Simulation summary

Within DFT-HSE06, BaPb2Nb2O8 [R3m, no. 160] (remark: doubtful: the cell and its end members may not have kept one structure) is found to have an energy of mixing from Ba3Nb2O8 and Pb3Nb2O8 in the R-3m structure of -7.302 meV/atom.